crystal & space group & functional & result \\
\hline
CrP2O7 & P21/c & r2SCAN+U & average electron effective mass 1.80 mₑ \\
Mg2MnO3 & #71 & r2SCAN+U & average Bader charge of Mg 1.75 e; average Bader charge of Mn 1.47 e; average Bader charge of O -1.65 e \\
niobium oxytrifluoride & #39 & r2SCAN+rVV10 & electric field gradient Vzz at Nb -11.7 ×10²¹ V/m²; η of the EFG at Nb 0.13; Nb quadrupolar coupling magnitude 90.6 MHz; highest Nb NQR frequency 15.1 MHz; electric field gradient Vzz at O -2.37 ×10²¹ V/m²; η of the EFG at O 0.77 \\
Co2SbTe & P-6m2 & r²SCAN & d ln M/d ln V 1.30; bulk modulus of elasticity 86.2 GPa \\